DFT results

With r2SCAN, we obtain for V₂WCr (space group Fm3̄m) a colour CIELAB (L*) of 81, a colour CIELAB (a*) of -1, a colour CIELAB (b*) of 1 and a colour CIELAB (C*) of 1.
With r2SCAN, we obtain for CaBi2O4 (space group C2/m) a gap slope with pressure of -29.9 meV/GPa, a calculated gap slope with log volume of 1.38 eV and a hydrostatic bulk modulus of 46.2 GPa.